[r2SCAN on HSE06 geometries] m-hafnia, Tc at the Hf position, charge 0, spin 3/2, about C1 symmetry, nucleus: Hf with 7 O at 2.05 to 2.27 Å, 3.35 Å from the atom with the most spin (remark: hardly checked against measurements for such a metal; the isotropic part lacks core polarization): isotropic ¹⁷⁷Hf hyperfine coupling a = 6.66 MHz, axial ¹⁷⁷Hf hyperfine coupling b (A∥ = a + 2b) = 0.34 MHz
[r2SCAN+rVV10] dicobalt hexacarbonyl tert-butylacetylene adsorbed on bare β-Ga2O3(010), molecular adsorption, coverage 0.73 nm⁻² (remark: the surface is metastable, as it has a lower form): deformation energy of the surface = 2.04 eV, deformation energy of the adsorbate = 2.10 eV, interaction energy of the deformed adsorbate and surface = -6.40 eV, nonlocal dispersion term of the adsorption energy = -0.92 eV
[r²SCAN] titanium silicocarbide [P63/mmc], vacancy-mediated migration of Mn, substituting for Si, as a complex with a vacant Si site: Bader charge of Mn (in the lowest state) = -0.28 e, magnetic moment of Mn (in the lowest state) = 3.55 μB, relaxation volume (in the lowest state) = 4.4 Å³, shortest Mn-Ti distance (in the lowest state) = 2.75 Å, shortest Mn-Si distance (in the lowest state) = 2.82 Å
[rev-vdW-DF2] H-transfer step from adsorbed CH2C(C)OH to the Ir(100) surface, CH2C(C)OH* → CHC(C)OH* + H* (remark: this method missed its lab check): activation barrier from the adsorbed reactant = 0.52 eV
[r2SCAN on HSE06 geometries] 4H-silicon carbide, pair made of Ti at the Si position and Cl at the C position, 4H polytype, charge -1, spin 1, on the quasi-cubic site of C and the quasi-cubic site of Si, about Cs symmetry, nucleus: Si with 3 C at 1.82 to 1.84 Å and 1 Cl at 2.22 Å, 3.8 Å from the atom with the most spin, mean of 2 alike: net spin on the atom (in its Voronoi cell) = 0.035 electrons
[binary-encounter-Bethe (BEB) theory on Hartree-Fock orbitals with an ωB97M-V threshold] gaseous Y(NH2)(OEt)2, name: amidodiethoxoyttrium (remark: not checked against measurements): total electron-impact ionization cross section at 70 eV = 20.5 Å², total electron-impact ionization cross section at 100 eV = 20.4 Å², total electron-impact ionization cross section at 200 eV = 16.6 Å², total electron-impact ionization cross section at 500 eV = 9.91 Å², total electron-impact ionization cross section at 1000 eV = 6.05 Å²
[HSE06 on r2SCAN geometries] amorphous In-Ga oxide (In:Ga = 2:1), In atom (bonded to 5 O; 3.21 Å from the defect) at interstitial H (charge -1; as a hydroxyl; nearest metals Ga at 2.4 Å, In at 2.7 Å, In at 2.8 Å, Ga at 2.8 Å and In at 3.0 Å) (remark: such values missed their lab check, which had only other elements; a learned potential made the glass; it may ionize in a larger cell; metals trap two of the electrons, and in HSE06 such forms are almost never as stable as charge +1; the sign means little, as η is near 1): quadrupole coupling C_Q of ¹¹⁵In = -120 MHz
[optB88-vdW//rev-vdW-DF2] reaction Ru(acac)2(CO)2* → Ru(CH3C(O)CC(CH3)O)(acac)(CO)2* + H* on Al-terminated RuAl(100) precovered with 4.3 C2H5 per nm², 1.61 nm² cell, acac: acetylacetonate (remark: the same calculation in rev-vdW-DF2 missed its lab check on clean surfaces' barriers; any barrier to entering the layer is left out): energy of the transition state relative to the gas-phase reactant = -1.49 eV
[PBEsol] MoSi2 [P6222], C40 structure, in tension along [0001], other stresses relaxed (remark: treated as a metal, though r2SCAN gives it a small gap; past the first instability in r2SCAN): true tensile stress (at 15% tensile strain) = 31.5 GPa, true tensile stress (at 17.5% tensile strain) = 33.9 GPa, true tensile stress (at 20% tensile strain) = 35.7 GPa, true tensile stress (at 22.5% tensile strain) = 37.0 GPa, true tensile stress (at 25% tensile strain) = 37.7 GPa, true tensile stress (at 27.5% tensile strain) = 37.9 GPa
[ωB97X-D3(BJ)] transition state of the gas-phase protolysis Rh(EtCp)(chd) + PH3 → Rh(PH2)(chd) + EtCpH, singlet path; EtCpH: 1-ethylcyclopentadiene, chd: 1,3-cyclohexadiene: H-C distance (forming bond) = 1.38 Å, H-C Mayer bond order (forming bond) = 0.45
[HSE06] Cu2O [Pn-3m], Ge migration by the interstitial mechanism, path: the lowest for long-range travel, charge +2 (remark: not checked against measurements): migration barrier = 0.46 eV
[r2SCAN on HSE06 geometries] wurtzite AlN [P63mc], Si on Al's site next to Ti on Al's site, charge -1, spin 3/2, about C1 symmetry, nucleus: Si with 4 N at 1.68 to 1.79 Å, part of the defect, 3.21 Å from the atom with the most spin: net spin on the atom (in its Voronoi cell) = 0.035 electrons